Simulation summary

compound, system, method, remark, result
otherwise H-saturated Si(110), "reaction BCl3(g) → BCl2* + Cl* (dissociative adsorption) at two bonded surface atoms (bare Si and bare Si), surface cell area 1.25 nm²", transition-state theory on r2SCAN+rVV10, this method missed its lab check on barriers; a barrierless path may exist, log10 of the rate coefficient in s⁻¹ for crossing the barrier out of the adsorbed state at 800 °C 11.9; log10 of the rate coefficient in s⁻¹ for crossing the barrier out of the adsorbed state at 1000 °C 12.0
α-cristobalite SiO2(101) with 4.9 single silanols per nm², "reaction O-H* + GaEt3 → O-GaEt2* + C2H6 (first ligand exchange), 1.63 nm² cell", transition-state theory on ωB97M-V//r2SCAN+rVV10 with a CCSD(T) cluster correction, r2SCAN+rVV10 missed its lab check on barriers, log10 of the rate coefficient in s⁻¹ for crossing the barrier out of the adsorbed state at 100 °C 2.0; log10 of the rate coefficient in s⁻¹ for crossing the barrier out of the adsorbed state at 200 °C 4.3; log10 of the rate coefficient in s⁻¹ for crossing the barrier out of the adsorbed state at 300 °C 5.8; log10 of the rate coefficient in s⁻¹ for crossing the barrier out of the adsorbed state at 400 °C 6.9
"Si-terminated Ge(001)-(2×1), clean apart from the reaction site, with Si as the top atomic layer", "reaction H* + H* → H2(g) (recombinative desorption) at the two atoms of one dimer (Si-H and Si-H), surface cell area 2.56 nm²", transition-state theory on r2SCAN+rVV10, this method missed its lab check on barriers, log10[k(300 °C)/s⁻¹] -7.6; log10[k(400 °C)/s⁻¹] -4.5; log10[k(500 °C)/s⁻¹] -2.1